DFT results

amorphous HfO2 with 6.7 OH per nm², then modified (OH replaced by Cl: 5.0 per nm²), recoil ejection of Cl from the surface, kick along the outward normal to the Cl atom, which has 3 Cl-Hf bonds to the surface and lies 2.01 Å below the highest atom, 1.19 nm² cell at 0 K, one trajectory after a recoil of 7.69 eV; r²SCAN molecular dynamics (remark: the fragment may still share charge with the slab where its flight was stopped; a learned potential made the glass); mag. moment on the Cl (atomic spheres, 8.38 fs) 0.00 μB; mag. moment on the Cl (atomic spheres, 17.32 fs) 0.00 μB; mag. moment on the Cl (atomic spheres, 26.32 fs) 0.00 μB; mag. moment on the Cl (atomic spheres, 36.82 fs) 0.00 μB; mag. moment on the Cl (atomic spheres, 48.82 fs) 0.00 μB; mag. moment on the Cl (atomic spheres, 62.32 fs) 0.00 μB